Computed values

Crystal & Case & Method & Remark & log10 of the forward rate coefficient in s⁻¹ at 200 °C & log10 of the forward rate coefficient in s⁻¹ at 300 °C & log10 of the forward rate coefficient in s⁻¹ at 400 °C & Common logarithm of the rate constant of the back reaction in s⁻¹ per site, at 300 °C and unit coverages & log10 of the reactive sticking coefficient at 300 °C, neglecting site blocking by the layer \\
\hline
splitting of an adsorbed H$_{2}$ molecule into 2 H adatoms on F-precovered Mo(321), F coverage 10.8 nm⁻² & supercell area of 1.11 nm² & harmonic transition-state theory on r2SCAN+rVV10//rev-vdW-DF2 & the same calculation in rev-vdW-DF2 missed its lab check on clean surfaces' barriers & 7.4 & 7.8 & 8.1 & 5.6 & -4.0 \\